First-principles data

| compound | symmetry | system | method | result |
|---|---|---|---|---|
| FePtAl$_2$ | Fm$\bar{3}$m | - | DFT-r2SCAN | Fe–Al nearest-neighbor distance 2.58 Å; Pt–Al nearest-neighbor distance 2.58 Å |
| La$_3$FeSn | Pm$\bar{3}$m | Sn-119 Moessbauer spectrometry | DFT-r2SCAN | Sn Mössbauer isomer shift with respect to CaSnO$_3$ or SnO$_2$ 1.80 mm/s; electric quadrupole splitting at the tin nucleus 0.00 mm/s |
| Rh$_2$PdZn$_3$ | Cmmm | - | DFT-r2SCAN | 4d orbital population per Rh atom (occupied states) 8.8; rhodium 4d band centre (filled states only, Fermi level at zero) -1.92 eV; 4d orbital population per Pd atom (occupied states) 9.5; palladium 4d band centre (filled states only, Fermi level at zero) -2.98 eV; 3d orbital population per Zn atom (occupied states) 10; zinc 3d band centre (filled states only, Fermi level at zero) -6.85 eV |
| Ba$_2$MgUS$_6$ | P2$_1$/c | - | r2SCAN+rVV10 | VBM-referenced center of mass of the occupied S 3p partial DOS -1.76 eV |